Calculated properties

Q: What does r2SCAN with semicore states give for a Ga atom (bonded to 5 O at 1.90 to 2.02 Å) in amorphous InGaZnO4 (cooled at 3 K/ps) (defect-free, quenched sample 8) (remark: such values missed their lab check; a learned potential made the glass)?
A: The nuclear quadrupole coupling constant C_Q of ⁷¹Ga is 11.1 MHz.